Calculated properties

hybrid DFT (HSE06) gives Mo on Ge's site in cristobalite-like GeSe2 in I-42d a distance from the Mo atom to its nearest neighbour, Se (charge +1) of 2.34 Å, a displacement of the Mo atom from the lattice site (charge +1) of 0.02 Å, a distance from the Mo atom to its nearest neighbour, Se (charge 0) of 2.40 Å, a displacement of the Mo atom from the lattice site (charge 0) of 0.01 Å, a distance from the Mo atom to its nearest neighbour, Se (charge -1) of 2.39 Å and a displacement of the Mo atom from the lattice site (charge -1) of 0.01 Å.